We ran DFT (r2SCAN) on a Cu<sub>4</sub>MnSe<sub>4</sub>(001) slab in I-42m (11.1 Å film) and found that its DOS within ~0.2 eV of E<sub>F</sub> is 0.456 states/eV per atom, its spin polarisation in the vicinity of the Fermi level is 65.19 % and its maximum site-projected spin moment is 3.836 Bohr magnetons.

When SnPb<sub>2</sub>P<sub>2</sub>Se<sub>6</sub> in P3 is calculated with DFT-PBEsol, the K<sub>0</sub> is 38 GPa.

We ran DFT-PBEsol on P substituting for O in wurtzite BeO in P63mc (4.17% P) and found that its net spin magnetization integrated over the cell is 1 Bohr magnetons and its maximum site-projected spin moment is 0.286 Bohr magnetons.

When IrCo<sub>2</sub>Ni in P-6m2 is calculated with DFT (r2SCAN), the DOS within ~0.2 eV of E<sub>F</sub> is 0.776 states/eV per atom, the average v<sub>F</sub> is 3.718 10⁵ m/s, the spin polarisation in the vicinity of the Fermi level is -56.80 % and the maximum site-projected spin moment is 2.047 Bohr magnetons.

When the neutral point defect Se<sub>Ga</sub> in In<sub>2</sub>GaTe<sub>2</sub>Se in I4mm (30-atom cell) is calculated with DFT-PBEsol, the DOS within ~0.4 eV of E<sub>F</sub> is 0.410 states/eV per atom.

When a neutral Sn-on-Ca antisite (9-fold site) in Ca5Sn2Sb in I4/mcm (32-atom cell) is calculated with DFT (r2SCAN), the DOS within ~0.4 eV of E<sub>F</sub> is 0.313 states/eV per atom.

We ran hybrid DFT (HSE06) on ScAg<sub>8</sub> in I4/mmm and found that its DOS within ~0.2 eV of E<sub>F</sub> is 0.354 states/eV per atom.

When a Hg<sub>2</sub>Zn<sub>3</sub>S<sub>5</sub>(100) slab in Imm2 (7.8 Å film) is calculated with GAM, the EA is 4.15 eV.

When MgRuCoGe in F-43m is calculated with SevenNet-l3i5 (machine-learned potential), the isotropic aggregate V<sub>P</sub> is 5.450 km s⁻¹, the v<sub>t</sub> (polycrystal) is 2.284 km s⁻¹ and the Debye temperature from elastic constants is 324.2 K.

We ran r2SCAN+SOC on the point defect Pb<sub>Al</sub> in LaYAgAl in P4mm (1 in 8) and found that its DOS within ~0.4 eV of E<sub>F</sub> is 0.654 states/eV per atom.

We ran optB88-vdW on the (101) surface of MgV2Rh3 in P4/mmm (10.9 Å film) and found that its DOS within ~0.2 eV of E<sub>F</sub> is 0.911 states/eV per atom.

We ran HISS on a MgSc<sub>3</sub>Ru<sub>2</sub>(110) slab in P4/mmm (4.5 Å film) (remark: doubtful: it includes the strain energy of another functional's geometry) and found that its surface energy per unit area is 1.77 J/m².

We ran rev-vdW-DF2 on Sn<sub>4</sub>Ge<sub>4</sub>Se<sub>7</sub>S<sub>5</sub> in P1 and found that its directionally averaged hole effective mass (harmonic mean) is 0.615 m_e.

We ran DFT-PBEsol on TaWMo2 in P4/mmm and found that its elastic constant C<sub>13</sub> is 170.8 GPa, its elastic constant C<sub>33</sub> is 476.6 GPa, its elastic constant C<sub>44</sub> is 108.8 GPa, its ν<sub>H</sub> is 0.303, its isotropic aggregate V<sub>P</sub> is 5.506 km s⁻¹ and its v<sub>t</sub> (polycrystal) is 2.928 km s⁻¹.

When the neutral point defect V<sub>K</sub> in K<sub>2</sub>FeCuC<sub>6</sub>N<sub>6</sub> in P-1 (32-atom cell) is calculated with DD-RSH-CAM (remark: doubtful), the computed maximum bandgap in the neighbourhood of the Fermi energy is 3.928 eV.

We ran r2SCAN+SOC on a neutral Zr vacancy in ZrGa2Al in I-4m2 (36-atom cell) and found that its DOS within ~0.4 eV of E<sub>F</sub> is 0.312 states/eV per atom.